Calculated properties

r2SCAN+rVV10 on rev-vdW-DF2 geometries run on bare (111)-oriented iridium surface, ordered monolayer of the thiol C11H24S (R-SH → RS* + ½ H2, R = undecyl), molecular coverage 4.49 nm⁻², 2 per periodic cell (remark: this kind of calculation missed its lab check; such changes were mostly too negative) finished: work function shift relative to the uncoated surface = -2.07 eV
LAK on r2SCAN geometries run on amorphous Ga-Zn-O with Ga:Zn = 2:1, H atom (neighbours Ga at 1.62 Å (which has 3 O), Ga at 1.75 Å (4 O); nearest O at 2.53 and 2.58 Å) at an O vacancy with one H 3.6 Å away (charge 0; as H on metal; the missing O was bonded to 2 Ga and 1 Zn; the metals nearest to the vacant site are Ga at 1.6 Å, Ga at 1.8 Å, Zn at 2.1 Å, Ga at 3.2 Å and Ga at 3.3 Å) (remark: a learned potential made the glass; this form is never the stable one in HSE06) finished: s-orbital spin population in the atom's PAW sphere = 0.000 electrons
r2SCAN run on amorphous Ga-Zn-O with Ga:Zn = 1:2, Zn atom (neighbours O at 1.92, 1.96 and 2.00 Å; H at 1.65 Å; nearest metal Zn at 2.62 Å; 1.65 Å from the defect) at an O vacancy holding one H (charge +1; as H on metal; the missing O was bonded to 1 Ga and 3 Zn; nearest metals Zn at 1.8 Å, Zn at 1.9 Å, Zn at 2.8 Å, Ga at 3.0 Å and Zn at 3.2 Å) (remark: not checked against measurements; a learned potential made the glass; includes a lasting rearrangement of the glass; without the cell's charged background, about 0.2 eV higher per unit of positive charge; with the core hole its sign may differ) finished: initial-state ΔBE(Zn 1s) vs. the Zn mean in the defect-free film = 0.74 eV, initial-state contribution to the Zn 1s binding energy shift, referenced to the same atom with no defect present = 0.50 eV
r2SCAN+rVV10 run on amorphous HfO2 with 6.7 OH per nm², band of the O-H stretch of hydrogen-bonded OH bonded to two Hf (one mode per cell) at the reacting site before the step O-H* + SiMe3(NMe2) → O-SiMe3* + HNMe2, 1.2 nm² cell (remark: not checked against measurements; one small patch, and a learned potential made the glass) finished: infrared intensity I⊥ (per cell, field perpendicular to the surface plane) = 7.5 km/mol
r2SCAN ΔSCF on r2SCAN+rVV10 geometries run on α-cristobalite SiO2(101) with 4.9 Q³ silanols/nm², N atom (in F4H3N2W; bonded to H, N and W; donating an H bond to O) of the adsorbed product of the step O-WF5* + N2H4 → O-WF4(NHNH2)* + HF (earlier: WF6 binds at O-H and loses F as HF), 0.61 nm⁻² coverage (remark: its lab check passed, but had no case like this; the product may have lower forms) finished: binding energy Eb of the nitrogen 1s level with respect to the vacuum level of the surface without adsorbates (calibrated to one measured line) = 405.59 eV
rev-vdW-DF2//r2SCAN+rVV10 run on β-Si3N4(0001) with respective NH2 and NH surface densities of 6.0 and 6.0 nm⁻², reaction N-H* + Sn(iPr)(NMe2)3 → N-Sn(iPr)(NMe2)2* + HNMe2 (first ligand exchange), 1.50 nm² surface cell (remark: not checked against measurements) finished: energy change on reactant adsorption (adsorbed minus separated) = -0.83 eV, ΔE from infinitely separated reactants to infinitely separated products = -0.48 eV, reaction energy from separated reactants to separated products at the most favorable site found = -0.60 eV, energy of reaction with all products still adsorbed, relative to the isolated reactants = -0.02 eV
r2SCAN run on intermetallic Nb3Al in Pm-3n, cubic, unsupported 0.46-nm-thick nanosheet with (100) faces, made, 3 atomic layers thick, two Al/Nb-terminated surfaces, T = 300 K, current parallel to the more resistive in-plane <100> axis (remark: not checked against measurements; magnetic here, unlike the bulk, perhaps spuriously; functionals differ widely on its moments) finished: ballistic conductance per unit width G/W = 3.18 G₀/nm, specific ballistic conductance Gb/A = 0.541 ×10¹⁵ S/m², Sharvin conductance per unit area relative to the bulk value = 0.561, conductivity normalised by its bulk value at the same constant τ = 0.741, majority-spin fraction of the ballistic conductance = 66 %
RPBE on rescaled r2SCAN geometries run on an extra B atom in amorphous TiSi, in one cell, at the most stable site, with nearby atoms Si 2.06, Si 2.08, Ti 2.19, Ti 2.26, Ti 2.27, Ti 2.37, Ti 2.38 Å away, without zero-point energy (remark: not checked against measurements; a learned potential made the glass) finished: heat of solution per atom at the most favorable site, relative to α-rhombohedral B = -0.69 eV
HSE06 run on α-Al2O3 in R-3c, Cr on Al's site, charge -2, spin 5/2, about C3 symmetry, nucleus: O with 4 Al at 1.86 to 1.98 Å, 2.99 Å from the atom with the most spin, mean of 3 alike finished: Np↑ − Np↓ in the atom's PAW sphere = 0.009 electrons
r2SCAN+rVV10 run on Be-doped polar orthorhombic HfO2 (Pca2₁) with Be on 3.12% of cation sites and charge-compensating vacancies on 1.56% of O sites, in-plane lattice fixed to the polar phase's (111) plane at -2% biaxial strain, most stable orientation of this phase, one Hf31BeO63 special quasirandom structure finished: unit-cell volume per cation site = 32.29 Å3, mean of the two in-plane normal stresses (positive in tension) = -8.8 GPa
r2SCAN run on 2H-WSe2 in P63/mmc, hexagonal, pair made of a N dopant on a Se site and an O dopant on a Se site (NSe–OSe), 2H polytype, at the measured lattice, charge -1, C3v symmetry, local vibrational mode: the highest of 5, shared by the defect's N and O finished: harmonic wavenumber ν̃ = 712 1/cm, localised-mode wavenumber in the harmonic approximation for ¹⁵N rather than ¹⁴N on the defect's N site = 698 1/cm, harmonic frequency ω with the defect oxygen atom labeled as ¹⁸O instead of ¹⁶O = 697 1/cm
optB88-vdW//rev-vdW-DF2 run on the reaction Ru(Me-amd)2(CO)2* + O* → Ru(CH3NC(CH3)NCH2)(Me-amd)(CO)2* + OH* on Ru(0001) precovered with 7.5 O per nm², 1.59 nm² cell, Me-amd: N,N'-dimethylacetamidinate (remark: the same calculation in rev-vdW-DF2 missed its lab check on clean surfaces' barriers; the clean surface was searched harder than the layer; the clean surface's cell may differ in width) finished: difference in gas-referenced transition-state energy between the covered and clean surfaces (covered − clean) = 2.21 eV
B2GP-PLYP-D3(BJ)//ωB97X-D3(BJ) run on gas-phase ion-pair formation e⁻ + GeCl2(NMe2) → GeCl2⁻ + NMe2⁺ (rearranged) + e⁻ (remark: not checked against measurements) finished: thermochemical reaction threshold ΔE(0 K) = 5.62 eV
rev-vdW-DF2 run on bare Mo(110), band of the C-O stretch of O bonded to C and Mo (one mode per cell) at the reacting site after the step W(CO)6 → W(CO)5* + CO*, 1.1 nm² cell (remark: not checked against measurements; the product may have lower forms) finished: infrared intensity I⊥ (per cell, field perpendicular to the surface plane) = 5.9 km/mol
binary-encounter-Bethe (BEB) theory on G0W0 levels//ωB97X-D3(BJ) run on gaseous TaO(OMe), name: methoxooxotantalum (remark: not checked against measurements; spin-contaminated) finished: maximum total electron-impact ionization cross section = 11.8 Å², position of the maximum in the electron ionisation cross-section = 74 eV
PBE0-D3(BJ) on r2SCAN+rVV10 geometries run on Ta3N5 in the amorphous state, reaction Ta-N + HBr → Ta-Br + H-N of one molecule with one Ta-N bond, attack on the Ta of one TaN5 unit, at a 1.94 Å bond selected for a low-lying product, leaving N shared by 3 Ta at 100° and 102° to that bond (remark: a learned potential made the glass; the molecule falls apart with no barrier; the attacked bond doesn't fully break) finished: calculated Γ–Γ gap of the periodic cell in the product configuration = 2.99 eV